First-principles data

compound & symmetry & case & method & result \\
\hline
Pt$_{3}$SeS$_{5}$ & - & atomically thin sheet, +2.25% in-plane biaxial strain & rSCAN & energy difference ΔE with respect to the unstrained lattice 13.01 meV per atom; mean in-plane 2D stress (positive = tensile) 2.500 N/m \\
pyrite PdSe$_{2}$ & - & -1% strain applied along the [111] axis & PET-MAD-S 1.6 (machine-learned potential) & energy difference ΔE with respect to the unstrained lattice 0.406 meV per atom; uniaxial stress (+ tensile, − compressive) -0.647 GPa \\
Cd$_{4}$ZnSe$_{4}$Te & R3m, no. 160 & +2% strain applied along the [0001] axis & GGA-PBE & energy difference ΔE with respect to the unstrained lattice 2.009 meV per atom; uniaxial stress (+ tensile, − compressive) 1.161 GPa \\
Fe$_{2}$PtPdNi$_{8}$ & P2/m, no. 10 & biaxially strained by +2% in the (001) plane & EAM (force field) & energy difference ΔE with respect to the unstrained lattice 8.418 meV per atom; average of the two in-plane principal stresses (tension taken as positive) 5.677 GPa \\
4H-Ge & - & biaxially strained by +3% in the (0001) plane & CHGNet 0.3.0 (machine-learned potential) & energy difference ΔE with respect to the unstrained lattice 3.027 meV per atom; average of the two in-plane principal stresses (tension taken as positive) 0.911 GPa \\
HfTiV$_{2}$O$_{8}$ & P2, no. 3 & biaxially strained by +0.8% in the (001) plane & MACE-MPA-0 (machine-learned potential) & energy difference ΔE with respect to the unstrained lattice 1.089 meV per atom; average of the two in-plane principal stresses (tension taken as positive) 1.767 GPa \\
Cd$_{4}$SSe$_{2}$Te & P3m1, no. 156 & biaxially strained by +1% in the (0001) plane & GGA-PBEsol & energy difference ΔE with respect to the unstrained lattice 1.100 meV per atom; average of the two in-plane principal stresses (tension taken as positive) 0.752 GPa \\
AuPb$_{4}$ & Ccce, no. 68 & +5.4% shear, axes [100] and [001] & MACE-MPA-0 (machine-learned potential) & energy difference ΔE with respect to the unstrained lattice 3.096 meV per atom; shearing stress (τ) 0.619 GPa \\
Mo$_{3}$S$_{5}$Te & - & atomically thin sheet, +0.5% in-plane biaxial strain & PET-MAD-S 1.6 (machine-learned potential) & energy difference ΔE with respect to the unstrained lattice 0.704 meV per atom; mean in-plane 2D stress (positive = tensile) 0.718 N/m \\
CoPt$_{2}$Ni$_{3}$ & Cm, no. 8 & biaxially strained by +0.8% in the (100) plane & EAM (force field) & energy difference ΔE with respect to the unstrained lattice 0.732 meV per atom; average of the two in-plane principal stresses (tension taken as positive) 1.185 GPa \\
HfTi$_{5}$C$_{3}$N$_{3}$ & Pm, no. 6 & +1.5% shear, axes [001] and [010] & PET-OMat-S (machine-learned potential) & energy difference ΔE with respect to the unstrained lattice 1.268 meV per atom; shearing stress (τ) 2.655 GPa \\
La$_{2}$O$_{2}$Te & I4/mmm, no. 139 & biaxially strained by +1% in the (001) plane & GGA-PBE & energy difference ΔE with respect to the unstrained lattice 2.020 meV per atom; average of the two in-plane principal stresses (tension taken as positive) 1.503 GPa \\
MoSe$_{2}$ & - & atomically thin sheet, +3% in-plane biaxial strain & MACE-MPA-0 (machine-learned potential) & energy difference ΔE with respect to the unstrained lattice 19.10 meV per atom; mean in-plane 2D stress (positive = tensile) 3.067 N/m \\
Mg$_{4}$ZnO$_{5}$ & I4/m, no. 87 & biaxially strained by +1% in the (001) plane & rigid-ion Morse (force field) & energy difference ΔE with respect to the unstrained lattice 1.846 meV per atom; average of the two in-plane principal stresses (tension taken as positive) 3.059 GPa \\
As$_{4}$P$_{3}$Br$_{3}$ & - & atomically thin sheet, uniaxial strain ε$_{xx}$ = +2.4%, x ∥ shortest lattice vector & PET-OMat-S (machine-learned potential) & energy difference ΔE with respect to the unstrained lattice 3.303 meV per atom; σ$_{2D}$ (uniaxial, tensile positive) 0.933 N/m \\
Ti$_{2}$HfMoC$_{4}$ & P2/m, no. 10 & ε = +3.6% along [001], all other strain components zero & PET-OMat-S (machine-learned potential) & energy difference ΔE with respect to the unstrained lattice 20.57 meV per atom; uniaxial stress (+ tensile, − compressive) 16.34 GPa \\
C14 Laves phase NbFe$_{2}$ & - & +1.5% shear, axes [0001] and [1$\bar{1}$00] & MEAM (force field) & energy difference ΔE with respect to the unstrained lattice 0.570 meV per atom; shearing stress (τ) 0.896 GPa \\
MnFe2Co & R-3m & -1% uniaxial strain along [11-20] & MACE-MPA-0 (machine-learned potential) & energy difference ΔE with respect to the unstrained lattice 0.269 meV per atom; uniaxial stress (+ tensile, − compressive) -0.946 GPa \\
BaBiO$_{2}$Br & I4mm, no. 107 & +2% strain applied along the [110] axis & PET-OMAD-S (machine-learned potential) & energy difference ΔE with respect to the unstrained lattice 2.700 meV per atom; uniaxial stress (+ tensile, − compressive) 1.930 GPa \\
Ge$_{7}$Si$_{3}$ & R3m, no. 160 & biaxially strained by +1.6% in the (10$\bar{1}$0) plane, cell otherwise fixed & GFN1-xTB (tight binding) & energy difference ΔE with respect to the unstrained lattice 6.205 meV per atom; average of the two in-plane principal stresses (tension taken as positive) 2.498 GPa \\
thortveitite (Sc2Si2O7) & C2/m & +2% biaxial strain in the (001) plane & rigid-ion Morse (force field) & energy difference ΔE with respect to the unstrained lattice 6.381 meV per atom; average of the two in-plane principal stresses (tension taken as positive) 4.251 GPa \\
SnSi$_{2}$O$_{6}$ & C2, no. 5 & biaxially strained by +2.4% in the (100) plane, cell otherwise fixed & rigid-ion Morse (force field) & energy difference ΔE with respect to the unstrained lattice 2.625 meV per atom; average of the two in-plane principal stresses (tension taken as positive) 1.141 GPa \\
Ge3Si3N8 & C2 & +1% biaxial strain in the (010) plane & GGA-PBEsol & energy difference ΔE with respect to the unstrained lattice 1.956 meV per atom; average of the two in-plane principal stresses (tension taken as positive) 3.057 GPa \\
HfNb$_{3}$WC$_{5}$ & R3m, no. 160 & biaxially strained by -0.5% in the (0001) plane & MACE-MPA-0 (machine-learned potential) & energy difference ΔE with respect to the unstrained lattice 0.928 meV per atom; average of the two in-plane principal stresses (tension taken as positive) -2.605 GPa \\
W$_{3}$GeSi$_{5}$ & Cm, no. 8 & biaxially strained by +3.6% in the (001) plane, cell otherwise fixed & PET-OMAD-S (machine-learned potential) & energy difference ΔE with respect to the unstrained lattice 52.67 meV per atom; average of the two in-plane principal stresses (tension taken as positive) 15.89 GPa \\
RuNi$_{2}$Si$_{6}$ & P$\bar{3}$m1, no. 164 & biaxially strained by +1.6% in the (0001) plane & PET-OMat-S (machine-learned potential) & energy difference ΔE with respect to the unstrained lattice 4.697 meV per atom; average of the two in-plane principal stresses (tension taken as positive) 3.525 GPa \\
FeCoSi$_{4}$ & R$\bar{3}$m, no. 166 & biaxially strained by -2.4% in the (0001) plane & MACE-MPA-0 (machine-learned potential) & energy difference ΔE with respect to the unstrained lattice 12.82 meV per atom; average of the two in-plane principal stresses (tension taken as positive) -6.355 GPa \\
SrSnO$_{3}$ & P4/mbm, no. 127 & biaxially strained by +0.8% in the (001) plane & rigid-ion Morse (force field) & energy difference ΔE with respect to the unstrained lattice 1.432 meV per atom; average of the two in-plane principal stresses (tension taken as positive) 2.106 GPa \\
TiW$_{2}$MoS$_{8}$ & P3m1, no. 156 & -1.5% strain applied along the [11$\bar{2}$0] axis & optB88-vdW & energy difference ΔE with respect to the unstrained lattice 2.573 meV per atom; uniaxial stress (+ tensile, − compressive) -3.067 GPa \\
HfN & P6$_{3}$/mmc, no. 194 & biaxially strained by +1.5% in the (0001) plane & GGA-PBEsol & energy difference ΔE with respect to the unstrained lattice 9.939 meV per atom; average of the two in-plane principal stresses (tension taken as positive) 9.335 GPa \\
Na$_{4}$Ag$_{4}$Se$_{2}$TeS & I4mm, no. 107 & +0.8% strain applied along the [100] axis & LDA & energy difference ΔE with respect to the unstrained lattice 0.131 meV per atom; uniaxial stress (+ tensile, − compressive) 0.329 GPa \\
Li$_{2}$ZrTeO$_{6}$ & R3, no. 146 & biaxially strained by +1.6% in the (0001) plane, cell otherwise fixed & SevenNet-0 (machine-learned potential) & energy difference ΔE with respect to the unstrained lattice 4.631 meV per atom; average of the two in-plane principal stresses (tension taken as positive) 3.982 GPa \\